DFT results

1. tetragonal lead copper zinc oxide (Pb2CuZnO4) in P4/mmm, tetragonal: vdW-DF-cx (remark: doubtful: it includes the strain energy of another functional's geometry) formation energy from the elements -1.04 eV atom⁻¹
2. CuAu-ordered Ga0.5Al0.5N, at a pressure of 12 GPa: HSE06+BSE n at 589 nm including e–h interaction 2.304